When the ZrMo2/ZnO(10-10) interface is calculated with r²SCAN with HSE06 band edges (remark: this method failed its lab check), the n-type Schottky barrier height is -0.15 eV and the p-type Schottky barrier height is 2.64 eV.
When tetragonal TiAl(110)/tetragonal HgCdTe2(001) [zincblende (100)] is calculated with r²SCAN+rVV10 (remark: this method failed a lab check: work of separation), the separation work is 1.40 J/m².
When interstitial O at the Sc3Si5(11-20)/Si(001) interface (areal density 1.12 × 10¹⁴ cm⁻²) is calculated with r²SCAN (remark: another sort of site lies lower; an idealized interface; this method failed its lab check), the E(interstitial in Si interior) − E(main interface site) is 1.50 eV, the ΔE (main interface site → interfacial interstitial site) is 0.00 eV, the energy difference, bulk interstitial in Sc3Si5 minus principal interface site is 1.02 eV and the energy difference ΔE (Si site in the bulk-like region of Sc3Si5 minus main interfacial site) is 0.92 eV.
We ran r²SCAN+rVV10 with HSE06 band edges on monoclinic ZrSe3(001) grown on trigonal Te(10-10) and found that its VBM of ZrSe3 relative to Te is -0.97 eV and its CBM of ZrSe3 relative to Te is -0.43 eV.
When NaCl-type LiH(100) with a tetragonal Ta2Ni(211) overlayer is calculated with r²SCAN+rVV10 with HSE06 band edges (remark: this method failed a lab check: a barrier's change between two metals on one substrate), the n-type Schottky barrier height is 0.29 eV and the p-type Schottky barrier height is 3.67 eV.
When tetragonal WSi2(101)/tetragonal Ba2ZrO4(001) is calculated with r²SCAN+rVV10, the closest atomic contact across the interface is 1.78 Å and the interface dipole Δ is 4.26 eV.
We ran r²SCAN+rVV10 with HSE06 band edges on P-6m2 WC(11-20) on Fm-3m CaO(100) (remark: this method failed a lab check: a barrier's change between two metals on one substrate) and found that its n-type Schottky barrier height is 1.78 eV and its p-type Schottky barrier height is 3.53 eV.
We ran HSE06+SOC on the junction between ZnSSe (Se content 50%) and Ge, pseudomorphic on GaAs0.8125P0.1875(110) (remark: this method failed a lab check: barrier for electrons) and found that its CBM of Ge relative to ZnS0.5Se0.5 is -0.089 eV.
When the NbPd3/InP(100) interface is calculated with r²SCAN with HSE06 band edges (remark: this method failed its lab check), the n-type Schottky barrier height is 0.37 eV and the p-type Schottky barrier height is 0.97 eV.
When the Pb/AlSb(001) interface is calculated with r²SCAN, the specific interfacial energy is 0.45 J/m².
When Hf3La on an a-HfO2 substrate is calculated with r²SCAN with HSE06 band edges (remark: a learned potential made the glass; doubtful), the p-type Schottky barrier height is 4.515 eV.
We ran HSE06+SOC on the junction between InAlAs (In content 43.75%) and AlAs, pseudomorphic on In0.125Ga0.875As(001) and found that its CBM of AlAs relative to In0.4375Al0.5625As is -0.052 eV, its VBM of In0.4375Al0.5625As relative to AlAs is 0.334 eV, its computed bandgap of In0.4375Al0.5625As is 1.652 eV and its computed bandgap of AlAs is 1.933 eV.
When I-42d CuAlS2(110) on R-3m KDyS2(10-11) is calculated with r²SCAN+rVV10 with HSE06 band edges (remark: 4f levels left out), the VBM of CuAlS2 relative to KDyS2 is 0.61 eV and the CBM of CuAlS2 relative to KDyS2 is 0.58 eV.
When C54-TiSi2(010)/Si(001) interface with Ni substituted for Ti (areal density 1.35 × 10¹⁴ cm⁻²) is calculated with HSE (remark: another sort of site lies lower; the contact is strongly strained; an idealized interface; the same calculation in r2SCAN failed its lab check), the dopant energy at the interface minus that in bulk C54-TiSi2 is -1.49 eV.
When the Nb/GaAs(100) interface is calculated with r²SCAN, the specific interfacial energy is 0.26 J/m².
When the junction between InAlP (In content 43.75%) and AlAsSb (Sb content 18.75%), pseudomorphic on GaAs(110) is calculated with HSE06+SOC, the CBM of AlAs0.8125Sb0.1875 relative to In0.4375Al0.5625P is -0.127 eV, the VBM of In0.4375Al0.5625P relative to AlAs0.8125Sb0.1875 is -0.668 eV, the computed bandgap of In0.4375Al0.5625P is 2.196 eV and the computed bandgap of AlAs0.8125Sb0.1875 is 1.402 eV.
We ran r²SCAN+rVV10 on CsCl-type YbIn(111)/hexagonal Nb2AlC(0001) and found that its separation work is 3.13 J/m², its closest atomic contact across the interface is 2.94 Å and its Φ(YbIn) − Φ(Nb2AlC) is -0.61 eV.
When cubic ZnSe(110) grown on cubic CuBr(110) is calculated with r²SCAN+rVV10 with dielectric-dependent hybrid r²SCAN band edges (remark: not checked against measurements), the VBM of ZnSe relative to CuBr is -0.36 eV and the CBM of ZnSe relative to CuBr is -0.28 eV.
We ran r²SCAN+rVV10 on fcc Au(111)/HfO2(011) (Pbca) (remark: this method failed a lab check: work of separation) and found that its separation work is 0.93 J/m².
When tetragonal InGaSb2(001) [zincblende (100)] grown on cubic GaSb(100), coincidence cell 2 is calculated with HSE (remark: not checked against measurements), the VBM of InGaSb2 relative to GaSb is 0.09 eV and the CBM of InGaSb2 relative to GaSb is -0.44 eV.
When the Ni3Ge/ZnO(000-1) interface is calculated with r²SCAN with HSE06 band edges (remark: this method failed its lab check), the n-type Schottky barrier height is -0.08 eV and the p-type Schottky barrier height is 2.58 eV.
When tetragonal MgF2(100)/cubic HfN(100) is calculated with r²SCAN+rVV10 (remark: an idealized interface; this method failed its lab check), the inverse interface capacitance 1/C_i (ions frozen) is -0.1 m²/F and the frozen-ion interfacial contribution to the equivalent oxide thickness is 0.0 Å.
We ran r²SCAN on the Zr3In/AlAs(110) interface and found that its specific interfacial energy is 0.28 J/m².
When rhombohedral LiPb(11-20)/monoclinic MgMoO4(010) is calculated with r²SCAN+rVV10, the closest atomic contact across the interface is 1.90 Å and the interface dipole Δ is 0.24 eV.